Computed values

glassy Ga14Si19Sb31Te36 by r2SCAN with HSE06's shift (remark: a learned potential made the glass; this method failed a lab check: Tauc gap, between like materials) → calculated Tauc gap 0.629 eV
glassy Ag5Sb39Se56 by r2SCAN with HSE06's shift (remark: a learned potential made the glass; this method failed a lab check: Tauc gap, between like materials) → calculated Tauc gap 1.28 eV